DFT results

N-doped Pca2₁ Hf0.5Zr0.5O2 with N substituting on 9.38% of the anion sublattice and compensating O vacancies on 4.69% of O sites, at zero stress, single quasirandom Hf16Zr16O55N6 supercell without domain walls, tensor axes: 1 long axis, 3 along P (P = 0 in fluorite) by DFT (LDA) (remark: not checked against measurements; the polar phase is strongly distorted; a more distorted form of the stress-free polar phase is lower) -> elastic constant C44 67 GPa, elastic constant C55 69 GPa, elastic constant C66 101 GPa
polar orthorhombic (Pca21) Hf0.5Zr0.5O2 with Y on 6.25% of the cation sites, compensating vacancies on 1.56% of the O sites and uncompensated vacancies on 3.12% of the O sites, stress-free, one quasi-random Hf15Zr15Y2O61 cell, single domain, axis 1 the long one and 3 along the polarization as counted from fluorite by DFT-PBEsol (remark: not checked against measurements) -> elastic constant C44 78 GPa, elastic constant C55 75 GPa, elastic constant C66 108 GPa
polar Pca2₁ phase of HfO2 with 6.25 cat.% Ti, (111) layer strained biaxially by 0%, random alloy modelled by a single Hf30Ti2O64 SQS, no domain walls, long axis as 1 and polarization direction as 3, fluorite taken as the nonpolar reference by DFT (LDA) (remark: not checked against measurements) -> elastic constant C44 94 GPa, elastic constant C55 98 GPa, elastic constant C66 142 GPa
polar orthorhombic (Pca2_1) Hf0.5Zr0.5O2, La on 6.25% of cation sites, Ga on 6.25% of cation sites, compensating O vacancies on 3.12% of O sites, at zero stress, single quasirandom Hf14Zr14La2Ga2O62 supercell without domain walls, tensor axes: 1 long axis, 3 along P (P = 0 in fluorite) by DFT-PBEsol (remark: not checked against measurements) -> elastic constant C44 75 GPa, elastic constant C55 68 GPa, elastic constant C66 97 GPa
In- and Ta-codoped o-ZrO2 (Pca2₁), In at 6.25% and Ta at 6.25% of the cation sublattice, at zero stress, single quasirandom Zr28In2Ta2O64 supercell without domain walls, tensor axes: 1 long axis, 3 along P (P = 0 in fluorite) by DFT (LDA) (remark: not checked against measurements) -> elastic constant C44 85 GPa, elastic constant C55 89 GPa, elastic constant C66 126 GPa
polar o-Hf0.5Zr0.5O2 with 18.8% of the cations replaced by Eu and 4.69% of the O sites left vacant as compensation, at zero stress, single quasirandom Hf13Zr13Eu6O61 supercell without domain walls, tensor axes: 1 long axis, 3 along P (P = 0 in fluorite) by DFT-PBEsol (remark: not checked against measurements; the polar phase is strongly distorted; a more distorted form of the stress-free polar phase is lower) -> elastic constant C44 57 GPa, elastic constant C55 62 GPa, elastic constant C66 76 GPa
polar orthorhombic (Pca21) ZrO2 with La on 3.12% of the cation sites and Nb on 3.12% of the cation sites, stress-free, one quasi-random Zr30LaNbO64 cell, single domain, axis 1 the long one and 3 along the polarization as counted from fluorite by r²SCAN+rVV10 (remark: not checked against measurements) -> elastic constant C44 85 GPa, elastic constant C55 85 GPa, elastic constant C66 121 GPa
La- and Ta-codoped o-ZrO2 (Pca2₁), La at 6.25% and Ta at 6.25% of the cation sublattice, at zero stress, single quasirandom Zr28La2Ta2O64 supercell without domain walls, tensor axes: 1 long axis, 3 along P (P = 0 in fluorite) by r²SCAN+rVV10 (remark: not checked against measurements) -> elastic constant C44 83 GPa, elastic constant C55 81 GPa, elastic constant C66 116 GPa
polar orthorhombic (Pca21) ZrO2 with Se on 1.56% of the anion sites, unstressed Zr32O63Se supercell, single-domain, long axis labelled 1, positive 3 along the polarization relative to the fluorite parent phase by DFT-HSE06 (remark: not checked against measurements) -> elastic constant C44 83 GPa, elastic constant C55 79 GPa, elastic constant C66 115 GPa
polar Pca2₁ phase of ZrO2 with 6.25 cat.% Ge, (111) layer strained biaxially by -2%, random alloy modelled by a single Zr30Ge2O64 SQS, no domain walls, long axis as 1 and polarization direction as 3, fluorite taken as the nonpolar reference by DFT-PBEsol (remark: not checked against measurements) -> elastic constant C44 75 GPa, elastic constant C55 55 GPa, elastic constant C66 103 GPa
Zr-doped Pca21 HfO2, 25% of cation sites, with (010)-layered dopants occupying adjacent cation planes in sequence, unstressed Hf24Zr8O64 supercell, single-domain, long axis labelled 1, positive 3 along the polarization relative to the fluorite parent phase by r²SCAN+rVV10 (remark: not checked against measurements) -> elastic constant C44 96 GPa, elastic constant C55 98 GPa, elastic constant C66 139 GPa
oxygen-deficient ferroelectric o-phase HfO2 (Pca2_1), uncompensated, O-site vacancy fraction 1.56%, film orientation: (111), biaxial strain: -2%, cell: Hf32O63, single domain, long axis: 1, polarization direction (fluorite reference): 3 by DFT (LDA) (remark: not checked against measurements) -> elastic constant C44 99 GPa, elastic constant C55 111 GPa, elastic constant C66 154 GPa
polar o-HfO2 with 3.12% of the cations replaced by Sr and 1.56% of the O sites left vacant as compensation, (001) layer strained biaxially by +1%, random alloy modelled by a single Hf31SrO63 SQS, no domain walls, long axis as 1 and polarization direction as 3, fluorite taken as the nonpolar reference by DFT-PBEsol (remark: not checked against measurements) -> elastic constant C44 85 GPa, elastic constant C55 76 GPa, elastic constant C66 110 GPa
polar o-HfO2 with 3.12% of the cations replaced by Ba and 1.56% of the O sites left vacant as compensation, (111) layer strained biaxially by 0%, random alloy modelled by a single Hf31BaO63 SQS, no domain walls, long axis as 1 and polarization direction as 3, fluorite taken as the nonpolar reference by DFT-r2SCAN (remark: not checked against measurements) -> elastic constant C44 93 GPa, elastic constant C55 85 GPa, elastic constant C66 122 GPa
polar o-Hf0.5Zr0.5O2 with 6.25% of the cations replaced by Y and 1.56% of the O sites left vacant as compensation, (111) layer strained biaxially by 0%, random alloy modelled by a single Hf15Zr15Y2O63 SQS, no domain walls, long axis as 1 and polarization direction as 3, fluorite taken as the nonpolar reference by DFT-r2SCAN (remark: not checked against measurements) -> elastic constant C44 85 GPa, elastic constant C55 77 GPa, elastic constant C66 114 GPa
polar o-ZrO2 with 6.25% of the cations replaced by Ba and 3.12% of the O sites left vacant as compensation, (001) layer strained biaxially by -2%, random alloy modelled by a single Zr30Ba2O62 SQS, no domain walls, long axis as 1 and polarization direction as 3, fluorite taken as the nonpolar reference by r²SCAN+rVV10 (remark: not checked against measurements) -> elastic constant C44 85 GPa, elastic constant C55 86 GPa, elastic constant C66 117 GPa
ZrO2:(Y,F) in the polar Pca2₁ phase, 12.5% cation-site Y and 6.25% anion-site F, at zero stress, single quasirandom Zr28Y4O60F4 supercell without domain walls, tensor axes: 1 long axis, 3 along P (P = 0 in fluorite) by DFT-r2SCAN (remark: not checked against measurements) -> elastic constant C44 79 GPa, elastic constant C55 76 GPa, elastic constant C66 107 GPa
polar orthorhombic (Pca21) HfO2 with Nd on 6.25% of the cation sites and compensating vacancies on 1.56% of the O sites, (001) film at +2% biaxial strain, one quasi-random Hf30Nd2O63 cell, single domain, axis 1 the long one and 3 along the polarization as counted from fluorite by DFT-r2SCAN (remark: not checked against measurements) -> elastic constant C44 83 GPa, elastic constant C55 47 GPa, elastic constant C66 91 GPa
polar orthorhombic (Pca21) ZrO2 with Y on 18.8% of the cation sites and compensating vacancies on 4.69% of the O sites, stress-free, one quasi-random Zr26Y6O61 cell, single domain, axis 1 the long one and 3 along the polarization as counted from fluorite by DFT-PBEsol (remark: not checked against measurements; the polar phase is strongly distorted; a more distorted form of the stress-free polar phase is lower) -> elastic constant C44 60 GPa, elastic constant C55 53 GPa, elastic constant C66 71 GPa
polar orthorhombic (Pca21) Hf0.5Zr0.5O2 with Sr on 3.12% of the cation sites and compensating vacancies on 1.56% of the O sites, stress-free, one quasi-random Zr16Hf15SrO63 cell, single domain, axis 1 the long one and 3 along the polarization as counted from fluorite by DFT (LDA) (remark: not checked against measurements) -> elastic constant C44 88 GPa, elastic constant C55 88 GPa, elastic constant C66 122 GPa
polar orthorhombic (Pca21) ZrO2 with Sc on 3.12% of the cation sites and Ta on 3.12% of the cation sites, stress-free, one quasi-random Zr30ScTaO64 cell, single domain, axis 1 the long one and 3 along the polarization as counted from fluorite by DFT-PBEsol (remark: not checked against measurements) -> elastic constant C44 81 GPa, elastic constant C55 84 GPa, elastic constant C66 120 GPa
polar o-ZrO2 with 3.12% of the cations replaced by Mg and 1.56% of the O sites left vacant as compensation, (001) layer strained biaxially by -3%, random alloy modelled by a single Zr31MgO63 SQS, no domain walls, long axis as 1 and polarization direction as 3, fluorite taken as the nonpolar reference by DFT (LDA) (remark: not checked against measurements) -> elastic constant C44 79 GPa, elastic constant C55 95 GPa, elastic constant C66 138 GPa
polar orthorhombic (Pca21) HfO2 with Nd on 18.8% of the cation sites and compensating vacancies on 4.69% of the O sites, stress-free, one quasi-random Hf26Nd6O61 cell, single domain, axis 1 the long one and 3 along the polarization as counted from fluorite by r²SCAN+rVV10 (remark: not checked against measurements; the polar phase is strongly distorted) -> elastic constant C44 78 GPa, elastic constant C55 71 GPa, elastic constant C66 91 GPa
polar o-HfO2 with 12.5% of the cations replaced by Yb and 3.12% of the O sites left vacant as compensation, at zero stress, single quasirandom Hf28Yb4O62 supercell without domain walls, tensor axes: 1 long axis, 3 along P (P = 0 in fluorite) by DFT (LDA) (remark: not checked against measurements) -> elastic constant C44 76 GPa, elastic constant C55 67 GPa, elastic constant C66 106 GPa